{"compound": "pilsenite (Bi4Te3)", "space_group": "R-3m, rhombohedral", "system": "(0001) in-plane biaxial strain of +3%", "method": "GGA-PBE", "elastic strain energy [meV/atom]": 11.15, "mean in-plane stress σ_∥ (positive = tensile) [GPa]": 1.629}
{"compound": "orthorhombic ordered Hf0.5Ti0.5SiO4", "space_group": "Pmmm, orthorhombic", "system": "(010) in-plane biaxial strain of -1.5%", "method": "PET-OMAD-S+D3(BJ) (machine-learned potential)", "elastic strain energy [meV/atom]": 9.617, "mean in-plane stress σ_∥ (positive = tensile) [GPa]": -11.05}
{"compound": "Mg2Cu2SiGeO8", "space_group": "Imm2", "system": "+3.6% biaxial strain in the (100) plane, other dimensions held", "method": "GGA-PBEsol", "remark": "doubtful", "elastic strain energy [meV/atom]": 29.80}
{"compound": "orthorhombic Hf4CN3", "space_group": "Cmmm, orthorhombic", "system": "uniaxially strained by +1.5% along [010], zero transverse strain", "method": "PET-OMat-S (machine-learned potential)", "elastic strain energy [meV/atom]": 3.907, "stress along the uniaxial loading direction (positive for tension) [GPa]": 6.812}